Within r²SCAN+U, Sr4Mn3Ge3O15 (space group #176) is found to have a minimum germanium–oxygen bond distance d_min of 1.75 Å, a minimum manganese–oxygen bond distance d_min of 1.91 Å and a minimum strontium–oxygen bond distance d_min of 2.48 Å.

huntite-type LaFe3(BO3)4 was studied in r²SCAN+U, where its maximum phonon wavenumber equals 1406 cm⁻¹, its frequency of the highest longitudinal optical (LO) mode at the Γ point equals 1400 cm⁻¹, its first moment of the normalized phonon density of states equals 519 cm⁻¹, its Debye temperature from the mean phonon frequency equals 995 K, its largest frequency gap in the phonon band structure equals 182 cm⁻¹ and its zero-point vibrational energy (ZPVE) equals 96.4 meV atom⁻¹.

Within r²SCAN, LiAuS (lithium gold sulfide) (space group #70) is found to have a wavenumber of the highest-lying longitudinal polar phonon of 375 cm⁻¹.

Within r²SCAN+rVV10, InBi (space group P4/nmm) is found to have an rms vibrational amplitude of indium in the c direction at 298 K of 0.159 Å, a root-mean-square displacement of indium perpendicular to the c axis at 298 K of 0.137 Å, an rms vibrational amplitude of bismuth in the c direction at 298 K of 0.133 Å and a root-mean-square displacement of bismuth perpendicular to the c axis at 298 K of 0.148 Å.